DFT results

Calculations on the Al2In3Ba3 (010) surface (space group Cmcm) with DFT (r2SCAN) (remark: on (010), C next to Ba, H to Ba and In) yield a CH4 dissociation barrier relative to the adsorbed molecule at the r2SCAN level of 1.35 eV, a CH4 dissociation barrier starting from the gas-phase molecule at the r2SCAN level of 1.232 eV, an adsorption energy ΔE_ads of CH4 dissociated into neighboring fragments, calculated with r2SCAN of 0.44 eV and a CH4 dissociation TS energy (r2SCAN) of 1.23 eV.